| compound | symmetry | method | density of states N(E) averaged over approximately E_F ± 0.2 eV [states/eV per atom] |
|---|---|---|---|
| LuCoPb | P6_3/mmc | PBEsol | 0.637 |
| Ti3Sn2N5 | C2/m | r2SCAN | 0.454 |